DFT results

PBE+D3(BJ) run on Ga6Se5S, As substituting for Se (site 5 of 5) in a sheet, 1 in 15 (remark: doubtful) finished: electron affinity (EA) = 5.19 eV
r2SCAN+D3(BJ)-ATM run on ZrTiS6, sheet (remark: doubtful) finished: electron affinity (EA) = 5.17 eV
HSEsol run on BiBrO4Sc2, film with its surfaces parallel to the (101) planes, thickness: approx. 7 Å, indexing: ordered cell, substitution: S for outermost O finished: electron affinity (EA) = 3.31 eV
GGA-PBEsol run on wurtzite AlN (10-10) surface (space group No. 186), 10.8 Å thin film finished: electron affinity (EA) = 3.07 eV; vs experimental value: AlN (P63mc): electron affinity = 1.9 eV
GGA-PBE run on Li3O6SbZn2 (010) surface (space group No. 12), 13.7 Å thin film finished: electron affinity (EA) = 3.32 eV
PBE0@PBE run on F4NaY (11-20) surface (space group No. 166), 3.9 Å thin film finished: electron affinity (EA) = 1.10 eV
LAK run on cubic BN (110) surface, 6.4 Å thin film finished: electron affinity (EA) = 3.73 eV; vs experimental value: BN (cubic, F-43m): electron affinity = -0.3 eV
HSE run on BiSb (001) surface (space group No. 10), 6.4 Å thin film (remark: doubtful: the k-points may have missed a band edge, or a crossing of bands) finished: electron affinity (EA) = 3.52 eV